Simulation summary

Mg2N4SiSn (space group I-42m), external pressure of 3 GPa
functional: DFT-r2SCAN
volume: 11.8 Å³ per atom

P13C2 (space group R-3m)
functional: DFT-r2SCAN
volume: 17.7 Å³ per atom

KPrS2 (space group R-3m), +1.6% biaxial strain in the (0001) plane, other dimensions held
functional: vdW-DF2
spin polarisation near the Fermi level: 100 %
largest spin moment on one atom: 1.914 μB

Al4Rh2Ru (space group R3m), biaxially strained by +1% in the (0001) plane
functional: PET-OMat-S (machine-learned potential)
volume: 15.0 Å³ per atom

BiCuSSi (space group R3m)
functional: MACE-MPA-0+D3(BJ) (machine-learned potential)
lowest optical phonon at the zone centre (negative if imaginary): 44.79 cm⁻¹

carbon disulphide (CS2) (space group Pnma), external pressure of 1.5 GPa
functional: HSE06+D3(BJ)
volume: 22.3 Å³ per atom

MgNZr3 (space group Pm-3m)
functional: DFT-PBEsol
density of states within about 0.2 eV of the Fermi level: 0.479 states/eV per atom
shear modulus (Hill average): 73.72 GPa
Young's modulus (Hill average): 187.3 GPa
elastic constant C11: 240.1 GPa
elastic constant C12: 83.97 GPa
elastic constant C44: 70.95 GPa

Cu3Ga (space group Pm-3m)
functional: DFT-r2SCAN
lattice constant a: 3.649 Å
density: 8.899 g/cm³
mean distance to the nearest neighbour: 2.580 Å